At the DFT (r2SCAN) level, SrTiF₅ in P2₁/c shows a computed Eg^dir of 0.97 eV.
At the hybrid DFT (HSE06) level, Cs₂RbK(O₂)₂ in C2 shows a computed Eg^dir of 3.51 eV.